Compound	Symmetry	Method	Remark	Result
H₆IrLiMg	P-43m	DFT-r2SCAN	-	mean Bader charge (Li) 0.91 e; mean Bader charge (Mg) 1.71 e; mean Bader charge (Ir) -0.38 e; mean Bader charge (H) -0.37 e
C24H14O	P21	DFT-HSE06	-	theoretical band gap 2.65 eV
Tl3Sc2VSe6	C2/m	r2SCAN+rVV10	-	electrons per atom (filled shells, Tl 6s) 1.8; band centre from the Fermi level (filled shells, Tl 6s) -5.22 eV; electrons per atom (filled shells, Tl 6p) 1.0; electrons per atom (filled shells, Sc 3d) 1.6; electrons per atom (filled shells, V 3d) 3.6; band centre from the Fermi level (filled shells, V 3d) -1.87 eV
Cu2P3O9	Cmcm	DFT-r2SCAN	-	energy of formation -1.84 eV/atom
Sn₂Te₃	Pnma	r2SCAN+rVV10	-	band centre from the Fermi level (filled shells, Te 5p) -2.72 eV
LaNa₂S₄Sb	Imma	DFT-r2SCAN	-	quadrupole coupling size (Sb) 17.5 MHz; highest NQR line (Sb) 5.26 MHz
hafnium (Hf)	Fmm2	DFT-r2SCAN	-	nearest neighbours (Hf–Hf) 3.10 Å
BiHK₄	Cmcm	r2SCAN+rVV10	-	distance to the next valence band 0.00 eV
AsCHfTa	P-3m1	DFT-r2SCAN	-	quadrupole coupling size (Ta) 294 MHz; highest NQR line (Ta) 63.0 MHz; field gradient Vzz (As) -2.78 ×10²¹ V/m²; field gradient's asymmetry (As) 0.00; quadrupole coupling size (As) 20.9 MHz; highest NQR line (As) 10.4 MHz
AsSe₂SnY₄	P2/m	r2SCAN+rVV10	-	volume 25.6 Å³/atom
C₆H₄N₄S	Pbcn	r2SCAN+rVV10	-	mean Bader basin volume (C) 9.3 Å³; mean Bader basin volume (H) 2.8 Å³; mean Bader basin volume (N) 18.2 Å³; mean Bader basin volume (S) 24.0 Å³
Cl₈Ga₂Pa	C2/m	DFT-HSE06	-	theoretical band gap 3.07 eV
Bi₂Cl₃FeO₇Se₂	P2₁/m	r2SCAN+U+rVV10	-	elastic constant (C11) 67.9 GPa; elastic constant (C12) 25.3 GPa; elastic constant (C13) 35.5 GPa; elastic constant (C22) 149 GPa; elastic constant (C23) 33.6 GPa; elastic constant (C33) 59.0 GPa
N₄ScTi₂Zr	P2/m	DFT-r2SCAN	-	unscreened plasma energy of free electrons 6.03 eV; least unscreened plasma energy over polarisations 5.93 eV; lowest plasmon 14.81 eV; plasmonic quality −ε1/ε2 at 633 nm 2.3; sunlight absorbed by an opaque piece 30 %; daylight through a 10 nm film 74 %
Al₂Cu₂Hf₂NiRh	P-4m2	DFT-r2SCAN	-	states at Fermi level with spin-orbit coupling 0.54 per eV per atom; cohesive energy with spin-orbit coupling 5.19 eV/atom
La₂Pd₂RhScSn₃	Amm2	DFT-r2SCAN	metallic, and in good metals electrons carry most of the heat	bulk over shear modulus 2.61; longitudinal sound speed 4.22 km/s; transverse sound speed 2.12 km/s; mean sound speed 2.38 km/s; Debye temperature 251 K; minimum lattice thermal conductivity 0.59 W/(m K)
Y2Ag2Al3	C2/m	DFT-r2SCAN	-	theoretical band gap 0.00 eV
Zr2ON2	P1	DFT-r2SCAN	-	theoretical band gap 2.20 eV
Cu₅Hf₂Zn₅	Pmmm	DFT-r2SCAN	-	interband ε2 (0.5 eV) 96; interband ε2 (0.75 eV) 71; interband ε2 (1 eV) 43; interband ε2 (1.25 eV) 34; interband ε2 (1.5 eV) 22; interband ε2 (2 eV) 16
Co₂Nb₂Ni	Immm	DFT-r2SCAN	-	quadrupole coupling size (Co) 9.14 MHz; highest NQR line (Co) 1.84 MHz; field gradient Vzz (Ni) 2.86 ×10²¹ V/m²; field gradient's asymmetry (Ni) 0.68; quadrupole coupling size (Ni) 11.2 MHz; highest NQR line (Ni) 6.01 MHz
KO₈PuV₂	C2/m	r2SCAN+U	-	nearest neighbours (V–O) 1.61 Å; nearest neighbours (Pu–O) 2.12 Å; nearest neighbours (K–O) 2.83 Å
Hf₆NiSi₂	P-62m	DFT-r2SCAN	-	mean Bader charge (Hf) 1.00 e; mean Bader charge (Ni) -2.09 e; mean Bader charge (Si) -1.95 e
CuHfZr₄	P4/mmm	DFT-r2SCAN	-	shear modulus 41.4 GPa; Young's modulus 109 GPa; Poisson ratio 0.32; density 7.95 g/cm³; hydrostatic bulk modulus 102 GPa; universal anisotropy index 0.85
CsCu2BrCl2	P21/m	r2SCAN+rVV10	-	nearest neighbours (Cu–Cl) 2.30 Å; nearest neighbours (Cu–Br) 2.46 Å; nearest neighbours (Cs–Cl) 3.46 Å